Calculated properties

Ni5Sn (space group R32, rhombohedral), in the ferromagnetic phase
functional: DFT-r2SCAN
near-Fermi-level density of states (DOS, window half-width ≈ 0.4 eV): 1.139 states/eV per atom
spin polarisation of the electronic states near the Fermi level: -46.75 %
largest single-site spin moment (m_max): 0.478 μB